{"compound": "low-temperature monoclinic BiBaO₃", "space_group": "P2₁/c, No. 14", "method": "GGA-PBEsol", "shortest Bi–X distance (X any atom) [angstrom]": 2.139}
{"compound": "Mo₂CrVC₂N₂", "space_group": "P-3m1, No. 164", "method": "GGA-PBEsol", "cell volume per atom [Å³ per atom]": 9}